Calculated properties

[derived from Boltzmann transport at a constant relaxation time (r2SCAN's bands fitted to HSE06's, with spin-orbit coupling), and from Boltzmann transport with scattering in proportion to the density of states (r2SCAN's bands fitted to HSE06's, with spin-orbit coupling)] Hg2SeS (space group I-42d), temperature: 300, bands: hse06: zero-doping Seebeck coefficient α at 300 K on which the constant-τ and τ⁻¹ ∝ DOS models agree = -51 μV/K
[derived from Boltzmann transport at a constant relaxation time (r2SCAN's bands fitted to HSE06's, with spin-orbit coupling), and from Boltzmann transport with scattering in proportion to the density of states (r2SCAN's bands fitted to HSE06's, with spin-orbit coupling)] monoclinic ordered HfTe0.5SeS0.5 (space group No. 10), temperature: 300, bands: hse06: zero-doping Seebeck coefficient α at 300 K on which the constant-τ and τ⁻¹ ∝ DOS models agree = 163 μV/K
[derived from Boltzmann transport at a constant relaxation time (r2SCAN's bands fitted to HSE06's, with spin-orbit coupling), and from Boltzmann transport with scattering in proportion to the density of states (r2SCAN's bands fitted to HSE06's, with spin-orbit coupling)] cubic HgTe (space group No. 216): zero-doping Seebeck coefficient α at 300 K on which the constant-τ and τ⁻¹ ∝ DOS models agree = -61 μV/K
[derived from Boltzmann transport at a constant relaxation time (r2SCAN's bands fitted to HSE06's, with spin-orbit coupling), and from Boltzmann transport with scattering in proportion to the density of states (r2SCAN's bands fitted to HSE06's, with spin-orbit coupling)] orthorhombic Sr4Ba2Ge3N4 (space group No. 68), temperature: 300, bands: hse06: zero-doping Seebeck coefficient α at 300 K on which the constant-τ and τ⁻¹ ∝ DOS models agree = 154 μV/K
[derived from Boltzmann transport at a constant relaxation time (r2SCAN's bands fitted to HSE06's, with spin-orbit coupling), and from Boltzmann transport with scattering in proportion to the density of states (r2SCAN's bands fitted to HSE06's, with spin-orbit coupling)] tetragonal Bi2SnSr (space group No. 122), temperature: 300, bands: hse06: zero-doping Seebeck coefficient α at 300 K on which the constant-τ and τ⁻¹ ∝ DOS models agree = 0.0 μV/K
[derived from Boltzmann transport at a constant relaxation time (r2SCAN's bands fitted to HSE06's, with spin-orbit coupling), and from Boltzmann transport with scattering in proportion to the density of states (r2SCAN's bands fitted to HSE06's, with spin-orbit coupling)] orthorhombic ordered Sn0.75Ge0.25 (space group No. 31), temperature: 300, bands: hse06: zero-doping Seebeck coefficient α at 300 K on which the constant-τ and τ⁻¹ ∝ DOS models agree = -29 μV/K
[derived from Boltzmann transport at a constant relaxation time (r2SCAN's bands fitted to HSE06's, with spin-orbit coupling), and from Boltzmann transport with scattering in proportion to the density of states (r2SCAN's bands fitted to HSE06's, with spin-orbit coupling)] trigonal Hg2ScLaLi2Sb4 (space group No. 164), temperature: 300, bands: hse06: zero-doping Seebeck coefficient α at 300 K on which the constant-τ and τ⁻¹ ∝ DOS models agree = 0.0 μV/K
[derived from Boltzmann transport at a constant relaxation time (r2SCAN's bands fitted to HSE06's, with spin-orbit coupling), and from Boltzmann transport with scattering in proportion to the density of states (r2SCAN's bands fitted to HSE06's, with spin-orbit coupling)] trigonal Cd2ScLaLi2Sb4 (space group No. 164), temperature: 300, bands: hse06: zero-doping Seebeck coefficient α at 300 K on which the constant-τ and τ⁻¹ ∝ DOS models agree = 9 μV/K
[derived from Boltzmann transport at a constant relaxation time (r2SCAN's bands fitted to HSE06's, with spin-orbit coupling), and from Boltzmann transport with scattering in proportion to the density of states (r2SCAN's bands fitted to HSE06's, with spin-orbit coupling)] trigonal Mg2ScLaLi2Sb4 (space group No. 164), temperature: 300, bands: hse06: zero-doping Seebeck coefficient α at 300 K on which the constant-τ and τ⁻¹ ∝ DOS models agree = 0.0 μV/K
[derived from Boltzmann transport at a constant relaxation time (r2SCAN's bands fitted to HSE06's, with spin-orbit coupling), and from Boltzmann transport with scattering in proportion to the density of states (r2SCAN's bands fitted to HSE06's, with spin-orbit coupling)] rhombohedral Hf3NiS6 (space group No. 148): zero-doping Seebeck coefficient α at 300 K on which the constant-τ and τ⁻¹ ∝ DOS models agree = -2 μV/K
[derived from Boltzmann transport at a constant relaxation time (r2SCAN's bands fitted to HSE06's, with spin-orbit coupling), and from Boltzmann transport with scattering in proportion to the density of states (r2SCAN's bands fitted to HSE06's, with spin-orbit coupling)] tetragonal LaCa2GeN (space group No. 127), temperature: 300, bands: hse06: zero-doping Seebeck coefficient α at 300 K on which the constant-τ and τ⁻¹ ∝ DOS models agree = 0.0 μV/K